r2SCAN predicts that Hf₆N₅(131) (C2/m, No. 12) (Hf₆N₅-terminated, with Hf₆N₅ beneath) has a surface formation energy of 1.63 J/m².

r2SCAN predicts that AgPdF₆(100) (P-1, No. 2) (F-terminated, with 2 F beneath) has a surface formation energy of 0.22 J/m².

r2SCAN gives LaMoN₃(11-20) (R3c, No. 161) (terminated by half a plane of N, with half a plane of N and N beneath) a surface formation energy of 1.20 J/m².

r²SCAN+rVV10 predicts that C₃₂H₂₈CaO₁₄PbS₄(010) (C2/m, No. 12) (terminated by 2 H, with C₂S beneath) has a surface formation energy of 0.28 J/m².

r2SCAN gives ScB₂C₂(001) (Pbam, No. 55) (terminated by half a plane of Sc, with B₂C₂ beneath) a surface formation energy of 2.04 J/m².

r2SCAN gives Y₆In₂C(110) (Fm-3m, No. 225) (terminated by half a plane of Y, with Y₂In₂C beneath) a surface formation energy of 1.20 J/m².

r²SCAN+rVV10 predicts that LaAgSb₂(001) (P4/nmm, No. 129) (terminated by half a plane of Sb, with La beneath) has a surface formation energy of 1.07 J/m².

r2SCAN predicts that the (101) surface of Ag5(PO4)Se (P4/nmm) (ending in 2 O over O) has a surface formation energy of 0.36 J/m².